Calculated properties

According to RPBE//r²SCAN+rVV10, the etch step (*Si)(*SiH)2SiH + H2O(g) + NH3(g) → (*Si)(*SiH)2Si(OH) + H2(g) + NH3(g) (H2O replacing H, with NH3 as the proton's relay) on slab of Si(110) whose top-layer atoms are each capped with one H (1.25 nm² supercell) (remark: r2SCAN+rVV10 missed its lab check on barriers) has an activation energy from the adsorbed state of 1.34 eV, a transition-state energy minus the sum of the isolated reactant energies of 1.21 eV and a reverse barrier from the adsorbed products of 1.59 eV.